Computed values

| Formula | Symmetry | Case | Method | Remark | Result |
|---|---|---|---|---|---|
| a-InGaZnO (In:Ga:Zn = 2:3:1) | - | O atom (bonded to 1 In and 2 Ga at 1.85 to 2.13 Å), pristine, quenched model 8 | r2SCAN | such values missed their lab check; a learned potential made the glass | ¹⁷O quadrupole coupling constant (C_Q) 5.24 MHz; electric field gradient asymmetry parameter 0.78 |
| Si | - | nearest-neighbor Te_Si–S_Si pair, charge +1, spin 1/2, about Cs symmetry, nucleus: Si with 4 Si at 2.35 to 2.36 Å, 3.87 Å from the atom with the most spin | PBEsol on HSE06 geometries | probably depends on the cell's size; sensitive to the k-mesh; the isotropic part lacks core polarization | isotropic part of the ²⁹Si hyperfine tensor -15.1 MHz; anisotropic part b of the silicon-29 hyperfine interaction (where A∥ = a + 2b) -0.46 MHz |
| AlH(iPr-amd) adsorbed on Al-terminated Ni2Al3(10-11) | - | iPr-amd: N,N'-diisopropylacetamidinate | optB88-vdW//rev-vdW-DF2 | the same calculation in rev-vdW-DF2 missed its lab check | formation energy w.r.t. Al(s) + CH4(g) + NH3(g) + H2(g) 3.63 eV |
| adsorbate-free InAs(110) | - | band of the C-H stretch of CH3 bonded to N (the lower in wavenumber of 2 such; one mode per cell) at the reacting site after the step SiMe3(NMe2) → SiMe3* + NMe2*, A_cell = 1.6 nm² | PBEsol | the product may have lower forms | mean internuclear distance r of the bonds taking part in the stretch 1.116 angstrom |
| hydroxylated α-Al2O3(1-102) with 4.1 terminal OH and 4.1 bridging OH per nm², with NH2 adsorbed | - | associative (non-dissociative) adsorption at 0.82 nm⁻² | RPBE-D3//r2SCAN+rVV10 | not checked against measurements | adsorption energy E_ads (negative = exothermic) -1.57 eV |
| bare, unpassivated (001) surface of the monoclinic polymorph of HfO2 | - | Cl atom (in Cl4Si2; bonded to Si; one of 4 alike) of reacted Si2Cl6 (split into Cl4Si2 (on O) and 2 × Cl (on Hf)), at a coverage of 0.95/nm² | r2SCAN ΔSCF on r2SCAN+rVV10 geometries | not checked against measurements; the surface is metastable, as it has a lower form; other products may be lower | Cl 2p3/2 core-level shift (CLS) from the line of Cl bound to Si in gas-phase Si2Cl6 -1.87 eV; Cl 2p3/2 binding-energy shift excluding final-state relaxation, relative to Cl bound to Si in gaseous Si2Cl6 -1.03 eV; electronic relaxation part of the chlorine 2p3/2 XPS shift, referenced to Cl attached to Si in Si2Cl6 vapour -0.84 eV |
| Nb on Mo's site beside C on S's site in free-standing monolayer 2H-MoS2 | - | - | HSE06 | a lower bound, as the guest's own compounds aren't counted; not checked against measurements | formation energy when neutral (Mo-rich, with Nb from bcc Nb and C from graphite) 2.12 eV; formation energy when neutral (S-rich, with Nb from bcc Nb and C from graphite) 0.66 eV |
| Si2N2O | Cmc21 | P on Si's site, net spin 1 μB at charge 0 and 0 μB at charge -1 | HSE06 | one charge is never the lowest (negative U); it has rearranged away from the named sites | configuration coordinate displacement ΔQ for the 0/-1 transition 7.02 amu^½ Å; maximum atomic displacement between charge states 0 and -1 1.04 angstrom |
| AlN | - | nearest-neighbor Zr_Al–S_N pair, lowest-energy configuration for each charge state | DD-r2SCAN | not checked against measurements | relaxation volume of the defect with charge +1, electron chemical potential at the VBM 21.5 Å³; defect relaxation volume in charge state +1 at E_F = E_CBM 28.5 Å³; dΔE_f/dε for (001) in-plane biaxial strain (positive in tension), q = +1, ε_F = 0 at the VBM -425 meV/%; rate of change of the formation energy with uniaxial-stress tensile strain along [100], q = +1, Fermi energy at the valence band edge, lowest value over orientations -174 meV/%; max. dE_f/dε over orientations (uniaxial stress ∥ [100], tensile ε > 0, q = +1, E_F = E_VBM) -140 meV/% |
| first transition state in the aqueous cleavage of the Si-H bond of SiH(NH2)2-H (a cluster model of hydrogen-rich nitride or polysilazane) by water | - | 3 further explicit waters, in pure water, associative path; at this point: Si-O forms and H transfer | ωB97M-V/SMD//B3LYP-D4 | - | Wiberg bond index (WBI) for the Si-H bond to the departing group 0.86; IAO-derived charge of the silicon center 1.24 e; IAO partial charge of the leaving hydrogen atom -0.21 e; WBI(Si–O, forming) 0.22 |
| zircon-type O4SiZr | - | N_O, charge +2, spin 1/2, about C1 symmetry, nucleus: Zr with 8 O at 2.04 to 2.53 Å, 3.43 Å from the atom with the most spin | PBEsol on HSE06 geometries | a lower, rearranged state exists; the isotropic part lacks core polarization | ⁹¹Zr anisotropic hyperfine coupling constant b (A∥ = a + 2b) -1.32 MHz |
| Al(CH3)2 adsorbed on Cl-precovered (10.0 nm⁻²) Al-terminated Al3Ti(110) | - | lateral cell area: 1.4 nm² | rev-vdW-DF2 | the surface itself rearranges; the layer rearranges into a lower form than its reference; an adsorbed state may be short-lived; may include a further rebuilding of the surface | q_ads (Bader) 0.86 e; change in surface work function after adsorption 0.05 eV; harmonic ν_max of the adsorbate 3012 1/cm |
| uncoated wurtzite-phase ZnO (10-10) | - | ordered monolayer of the thiol C11H25NS (R-SH → RS* + H*, R = 11-aminoundecyl, H* on a surface anion), coverage 4.47 molecules nm⁻², 3 per surface cell | rev-vdW-DF2 | this kind of calculation missed its lab check | film thickness from the topmost atom of the uncoated substrate to the topmost atom of the monolayer, ignoring hydrogen 13.7 angstrom |
| gas-phase protolysis Ir(acac)(cod) + HN(CH3)2 → Ir(N(CH3)2)(cod) + Hacac | - | Hacac: acetylacetone (enol), acac: acetylacetonate, cod: 1,5-cyclooctadiene | collision-limit rate theory on ωB97M-V//ωB97X-D3(BJ) | this method missed its lab check on rates; no saddle was found, and the real rate may be far lower | upper bound on log10(reaction probability per collision) at 100 °C (high-pressure limit) -22.1; upper bound on log10(reaction probability per collision) at 200 °C (high-pressure limit) -17.2; upper bound on log10(reaction probability per collision) at 300 °C (high-pressure limit) -13.9; upper bound on log10(reaction probability per collision) at 400 °C (high-pressure limit) -11.7 |
| ZB GaN containing 16.7% magnesium and 8.33% tantalum (cation basis) | - | 0 GPa, Ga36Mg8Ta4N48 quasirandom supercell, single configuration | HSE06 on r2SCAN+rVV10 geometries | not checked against measurements | energy difference from the wurtzite phase, E − E_wurtzite 87.0 meV per formula unit |
| Ru(10-11) with one top-layer Ru atom replaced by W | - | - | rev-vdW-DF2 | - | z(W) − z(top atoms of clean surface) 0.03 angstrom; deviation of the tungsten atom from the regular lattice position 0.04 angstrom; nearest W–Ru separation 2.55 angstrom; Bader charge of the tungsten atom 0.64 e; maximum displacement of the host atoms 0.02 angstrom |
| α-cristobalite SiO2(101) surface with 4.9 single silanol groups per nm² | - | band of the O-H stretch of hydrogen-bonded OH bonded to Si (the lower in wavenumber of 2 such; one mode per cell) at the reacting site after the step Ge-O-H* + Hf(NMe2)4 → Ge-O-Hf(NMe2)3* + HNMe2 (earlier: GeCl4 binds at O-H and loses Cl as HCl, then H2O replaces the grafted group's Cl with OH, releasing HCl (three times)), A_cell = 1.6 nm² | r2SCAN+rVV10 | the product may have lower forms | mean internuclear distance r of the bonds taking part in the stretch 0.993 angstrom; interatomic force constant along the bond axis, from the Cartesian Hessian 35.4 eV/Å²; H···O hydrogen bond distance 1.70 angstrom |
| amorphous SiBCN with 8 at.% H (Si28B24N54C8H10 model) | - | reaction B-C + CH3OH → B-OCH3 + H-C of one molecule with one B-C bond, for one 1.64 Å bond between the attacked B (bound to 1 N, 2 C) and the leaving C (bound to 2 B, 2 Si, at 91°, 117° and 121° to the bond), selected for a low-energy transition state | r2SCAN+rVV10 | the glass is a bond-switching model; this glass's gap and easiest reactions may be those of defects; the molecule splits at another bond first | ΔZPE of reaction (vs. free molecule + bare glass) 0.13 eV |
| α-AlF3(01-12) at its fivefold site | - | reaction Al(tfac)* + F* + Htfac(g) → Al(tfac)2* + HF(g) (tfac = trifluoroacetylacetonate) at a top Al atom (originally bonded to 5 F), 1.92 nm² cell | ωB97M-V//r2SCAN+rVV10 | not checked against measurements; a state may be metastable | reaction energy of the ligand's uptake 0.59 eV |
| hydroxylated β-Ga2O3(010) at a terminal OH coverage of 5.8 nm⁻² and a bridging OH coverage of 5.8 nm⁻² | - | C atom (in C11H25HfN3; bonded to 3 H and N; C-N 1.45 Å; one of 5 alike) of reacted HfCp(NMe2)3 (turned into C11H25HfN3 (with H2 from the slab, on O)), at a coverage of 0.73/nm² | HSE06 ΔSCF on r2SCAN+rVV10 geometries | its lab check passed, but had no case like this; other products may be lower | E_B(C 1s) (adsorbate-free surface E_vac = 0, calibrated to one experimental line) 291.00 eV |
| substitutional fluorine impurity (F_O) in amorphous InGaZnO4 prepared by melt quenching at 270 K/ps | - | site: O, original bond lengths: O–Zn 1.87 and 1.98 Å, O–In 2.08 and 2.22 Å | DD-PBE0 | a learned potential made the glass; not checked against measurements; one site in one model | Fermi level, counted upwards from the conduction band minimum, at which the ion takes two electrons and parts into a neutral O vacancy and a distant ion (charge +1) 0.30 eV |
| amorphous In-Zn-O with In:Zn = 1:2 | - | Zn atom (neighbours O at 1.88, 1.91, 2.02 and 2.41 Å; nearest metal Zn at 2.77 Å; 2.28 Å from the defect) at an O vacancy (charge +2; the missing O was bonded to 2 In and 2 Zn; nearest metals Zn at 2.3 Å, Zn at 2.3 Å, In at 2.7 Å, In at 3.0 Å and Zn at 3.0 Å) | HSE06 on r2SCAN geometries | such values missed their lab check; a learned potential made the glass | ⁶⁷Zn quadrupole coupling C_Q (eQV_zz/h) 44.8 MHz; electric field gradient asymmetry parameter 0.75 |
| reaction Pt(CH3)(Cp)* → Pt(Cp)* + CH3* on Pt(111) | - | - | rev-vdW-DF2 | - | r(Pt···C) of the scissile bond in the transition structure 2.16 angstrom; magnitude of the TS imaginary frequency with the slab atoms held fixed 233 1/cm; net Bader charge of the adsorbate at the transition state 0.12 e; zero-point energy correction to the forward activation energy -0.07 eV |
| Ga_As defect close to the pseudomorphic In0.5Ga0.5As-on-InP(001) interface | - | In0.5Ga0.5As side of interface 2, d = 9.6 Å, NN = 2 Ga + 2 In | HISS | one site in one model; the same calculation in HSE06 missed its lab check | U_eff (q = -1) 0.37 eV |